Within r2SCAN+rVV10, Y7Ni2TeSe in Imm2 is found to have a volume of 25.3 Å³/atom.
Pt2Cu2Al in R-3m was studied in PBEsol, where its volume equals 13.6 Å³/atom.